At the r2SCAN with HSE06 band edges level, Ga vacancy in BiGa2S4 (P4/nnc) (site 4d at 0.25 0.75 0, in the growth that favours it most) (remark: further charges may be stable) shows an E_f(q = +3, E_F = E_VBM) of 0.49 eV, an E_f(q = +1, E_F = E_VBM) of 1.56 eV, an E_f(q = -1, E_F = E_VBM) of 3.28 eV, an E_f(q = -2, E_F = E_VBM) of 5.15 eV and an E_f(q = -3, E_F = E_VBM) of 6.32 eV.
At the r2SCAN with HSE06 band edges level, interstitial C in 4H-SiC (P63mc) (in the growth that favours it most) shows an E_f(q = +2, E_F = E_VBM) of 3.73 eV, an E_f(q = +1, E_F = E_VBM) of 4.83 eV, an E_f(q = 0, E_F = E_VBM) of 6.43 eV, an E_f(q = -1, E_F = E_VBM) of 9.19 eV and an E_f(q = -2, E_F = E_VBM) of 12.03 eV.
At the r2SCAN+rVV10 with HSE06 band edges level, interstitial H in CsLiHgTe2 (I-4m2) (in the growth that favours it most) shows an E_f(q = +1, E_F = E_VBM) of 0.80 eV and an E_f(q = -1, E_F = E_VBM) of 3.43 eV.
According to r2SCAN+rVV10 with HSE06 band edges, In vacancy in AgIn3P2Se2 (P-4m2) (site 1d at 0 0 0.5, in the growth that favours it most) has an E_f(q = +1, E_F = E_VBM) of 2.32 eV, an E_f(q = 0, E_F = E_VBM) of 2.98 eV and an E_f(q = -3, E_F = E_VBM) of 5.19 eV.